DFT results

crystal, case, functional, remark, result
Mo(110) (clean surface), "reaction MoCp2H2 → C10H11Mo* + H* (by C-H scission; MoCp2H2 = bis(cyclopentadienyl)dihydridomolybdenum) at a full inhibitor layer of bis(dimethylamino)dimethylsilane (bound by SiMe2(NMe2)2 → SiC6H17N2* + ½ H2; 2.0 per nm²), 1.54 nm² cell, gas at 10 Pa", transition-state theory on optB88-vdW//r²SCAN+rVV10, "not checked against measurements; from a constrained structure, not a true saddle; the inhibitors move aside, over an unknown barrier; the top may be a constrained point on the way into the layer; with estimated vibrations", "Arrhenius activation energy of the surface reaction starting from the adsorbed state at 250 °C 1.51 eV; log10 of the forward rate constant from the adsorbed state (s⁻¹) at 250 °C -2.3; decadic logarithm of the reverse reaction rate constant, k in s⁻¹, at 250 °C -4.5; decadic logarithm of the reaction probability per incident molecule at 250 °C -12.3"
gaseous ZrCl3(NHtBu), name: (tert-butylamido)trichlorozirconium, ωB97M-V without VV10//ωB97X-D3(BJ), not checked against measurements, mean static electronic polarizability ⟨α⟩ 21.0 Å^3
an isolated pair of neutral Na and Te atoms, "lowest electronic state found, spin-unrestricted", scalar-relativistic r²SCAN, -, net unpaired electron count at an internuclear distance of 0.25 Å 3; net unpaired electron count at an internuclear distance of 0.3 Å 3; net unpaired electron count at an internuclear distance of 0.35 Å 1; net unpaired electron count at an internuclear distance of 0.45 Å 1; net unpaired electron count at an internuclear distance of 0.5 Å 1; net unpaired electron count at an internuclear distance of 0.6 Å 1
gaseous IrCp(NMe3), name: (cyclopentadienyl)(trimethylamine)iridium, PBE0-D3(BJ)//ωB97X-D3(BJ), not checked against measurements, adiabatic IE with rearrangement upon ionization 5.20 eV; adiabatic electron affinity including structural rearrangement of the anion 0.17 eV; vertical detachment energy of the rearranged negative ion 0.70 eV
monoclinic P21/c ZrO2 with 6.25% cation-site Yb doping and 1.56% of O sites vacant for charge compensation, "stress-free, one quasi-random Zr30Yb2O63 cell", LDA, not checked against measurements, "shortest pseudocubic lattice parameter 5.103 Å; pseudocubic lattice parameter b_pc, with a_pc ≤ b_pc ≤ c_pc 5.188 Å; longest pseudocubic lattice parameter 5.253 Å"
Mo(OH)* → Mo* + OH* on Si-terminated MoSi2(112) in its tetragonal structure, -, RPBE//rev-vdW-DF2, this method puts whole depositions too far uphill, ΔE_rxn (species adsorbed separately) 0.18 eV
rutile TiO2 with 2 Hf for Ti in 8 formula units, "one quasi-random cell, stress-free, space group P1", r²SCAN+rVV10, not checked against measurements, ⟨Ti–X⟩ bond length 1.957 Å; shortest Ti bond length 1.893 Å; effective number of neighbours coordinating titanium 5.8; maximum Ti displacement from the ideal position 0.13 Å; ⟨Hf–X⟩ bond length 2.061 Å; shortest Hf bond length 2.031 Å
5-layer stack of WSe2 in AbA BcB CbC AcA CaC stacking, "sites lettered from the bottom, anions in capitals", HSE06-D3(BJ) on r²SCAN+rVV10 geometries, not checked against measurements, "out-of-plane potential difference (top minus bottom, in vacuum) 0.6 mV; P_2D (out of plane, positive upward) 0.005 pC/m"